We ran DFT-PBEsol on Al substituting for Ni at the Σ5 (310)[001] symmetric tilt grain boundary in CsCl-type NiAl (one antisite atom per 0.78 nm²) (remark: not checked against measurements) and found that its solute segregation energy to the energetically preferred site from a substitutional site in bulk NiAl (negative if bound) is -1.00 eV.